r2SCAN+rVV10 predicts that a surface Hf atom (bonded to 7 O, and to F of the adsorbate; 3.8 Å below the adsorbate-free surface's top heavy atom) beside intact adsorbed BF3 on HfO2 (amorphous, 6.7 surface F per nm²) (coverage 0.84 per nm²) (remark: one small patch, and a learned potential made the glass; the surface is metastable, as it has a lower form) has a shortest Hf–O bond length of 2.07 angstrom, a longest Hf–O bond of 2.38 angstrom and a Hf–F bond length to the adsorbate of 2.38 angstrom.